Simulation summary

Task: estimate the rev-vdW-DF2 result for Nb₄Ru₄CN₃ (I4mm).
Answer: computed band gap 0.00 eV